First-principles data

When a Zr atom (bonded to 4 Cl, and to 2 N of the surface) of intact adsorbed ZrCl4 on pristine GaN (10-10) facet (coverage 1.01 per nm²) is calculated with HSE06 ΔSCF on r2SCAN+rVV10 geometries (remark: its lab check passed, but had no case like this; its calibration, in a metal, may not carry over; less sure, as electrons probably drifted into a level that the hole pulls down; less sure for a transition metal in a compound), the Zr 3d5/2 binding energy (referenced to the vacuum level of the adsorbate-free surface, calibrated to one measured line) is 187.20 eV.
When an ordered alloy formed by replacing 1 out of every 16 Si atoms with N in Si in Fd-3m, no. 227 (neutral Si15N cell of symmetry R3m, in shear on (111) along [11-2], other stresses relaxed) is calculated with r²SCAN (remark: the structure may change to another form before the highest stress; the cell distorts with no load, and only one orientation of that was followed), the shear component of the Cauchy stress at an imposed shear strain of 16.6% is 3.65 GPa, the shear component of the Cauchy stress at an imposed shear strain of 20.1% is 4.38 GPa, the shear component of the Cauchy stress at an imposed shear strain of 23.6% is 4.98 GPa, the shear component of the Cauchy stress at an imposed shear strain of 27.1% is 5.48 GPa, the shear component of the Cauchy stress at an imposed shear strain of 30.6% is 5.82 GPa and the shear component of the Cauchy stress at an imposed shear strain of 34.1% is 5.86 GPa.
When an O atom (bonded to 1 In and 3 Zn at 1.94 to 2.16 Å) in amorphous InZnO_x (In/Zn = 1/5) (defect-free, quenched sample 4) is calculated with r²SCAN (remark: such values missed their lab check; a learned potential made the glass), the NQCC C_Q for ¹⁷O is -2.68 MHz and the electric-field-gradient (EFG) asymmetry η is 0.56.
When a C atom (in CHO2; bonded to H and 2 O) of reacted HCOOH (split into CHO2 (on Ga) and H (on O)) on beta-Ga2O3 (010) (clean surface) (coverage 0.73 per nm²) is calculated with r2SCAN ΔSCF on r2SCAN+rVV10 geometries (remark: its lab check passed, but had no case like this; the surface is metastable, as it has a lower form; other products may be lower; less sure, as electrons probably drifted into a level that the hole pulls down), the C 1s binding energy (referenced to the vacuum level of the adsorbate-free surface, calibrated to one measured line) is 295.05 eV.